Computed values

| compound | space group | theory | crystallographic density D_x [g/cm^3] | mean nearest-neighbor separation [Å] | lattice parameter a [Å] | length of lattice vector c [Å] | ⟨d_NN⟩ (Cu site, 6-fold coordination) [Å] |
|---|---|---|---|---|---|---|---|
| copper gallium bismuth oxide Cu2GaBiO6 | R3 | r2SCAN | 7.703 | 1.992 | 5.204 | 13.84 | 2.010 |